Calculated properties

tetragonal PtS, (100) biaxial strain, ε∥ = +1.5%, ε⊥ = 0
functional: PET-OMAD-S (machine-learned potential)
elastic strain energy: 8.527 meV/atom
mean biaxial stress (tension positive): 4.669 GPa